Within DFT-LDA, ordered SnCd0.5Zn0.5O2 (P4/mmm) is found to have a density of states within about 0.2 eV of the Fermi level of 0.163 states/eV per atom, a shear modulus (Hill average) of 41.35 GPa, a Young's modulus (Hill average) of 112.9 GPa, an elastic constant C11 of 220.7 GPa, an elastic constant C12 of 102.0 GPa and an elastic constant C13 of 98.95 GPa.

In2AlBi3 (P3m1) was studied in RPBE (remark: doubtful), where its density of states within about 0.2 eV of the Fermi level equals 0.044 states/eV per atom.

Within rSCAN, rock-salt HfN (Fm-3m) is found to have a density of states within about 0.2 eV of the Fermi level of 0.293 states/eV per atom and a mean Fermi velocity of 11.22 10⁵ m/s.

Within GGA-PBE, Ni4AgZn5 (P4/mmm) (+1.5% uniaxial strain along [110]) is found to have a density of states within about 0.2 eV of the Fermi level of 0.370 states/eV per atom, an energy relative to the unstrained cell of 0.796 meV/atom and a uniaxial stress, positive in tension of 1.412 GPa.

BaCd2PSb (P3m1) was studied in DFT-LDA, where its density of states within about 0.2 eV of the Fermi level equals 0.031 states/eV per atom.

Within rev-vdW-DF2, AgAlTe2 (Amm2) (at 1 GPa) is found to have a density of states within about 0.2 eV of the Fermi level of 0.242 states/eV per atom and a mean Fermi velocity of 8.977 10⁵ m/s.

Ru2Ge3 (P-3m1) was studied in GGA-PBEsol, where its density of states within about 0.2 eV of the Fermi level equals 0.532 states/eV per atom.

Within PBE+rVV10L, La2PtO4 (I4/mmm) (at 2 GPa) (remark: doubtful) is found to have a density of states within about 0.2 eV of the Fermi level of 0.294 states/eV per atom.

Within GGA-PBE, MnNiAs2 (P-3m1) (-3.6% biaxial strain in the (0001) plane) (remark: not the ground state) is found to have a density of states within about 0.2 eV of the Fermi level of 0.524 states/eV per atom, a mean Fermi velocity of 4.861 10⁵ m/s, a spin polarisation near the Fermi level of -23.44 %, a largest spin moment on one atom of 2.361 μB and a mean in-plane stress, positive in tension of -5.144 GPa.

Within r2SCAN meta-GGA, cubic Laves phase HfW2 is found to have a density of states within about 0.2 eV of the Fermi level of 0.366 states/eV per atom.

PtTaRu2 (Fm-3m) (on the lattice of TiTaRu2) was studied in SCAN, where its density of states within about 0.2 eV of the Fermi level equals 1.175 states/eV per atom and its mean Fermi velocity equals 3.063 10⁵ m/s.

Within rev-vdW-DF2, CdI2-type FeBr2 (P-3m1) (+1% uniaxial strain along [11-20]) is found to have a density of states within about 0.2 eV of the Fermi level of 0.959 states/eV per atom, a mean Fermi velocity of 1.209 10⁵ m/s, a spin polarisation near the Fermi level of -100 %, a largest spin moment on one atom of 3.453 μB, an energy relative to the unstrained cell of 0.439 meV/atom and a uniaxial stress, positive in tension of 0.560 GPa. In the lab, unstrained FeBr2 (P-3m1) shows an ordered moment of 4.2 μB (for Fe, 4.2 K).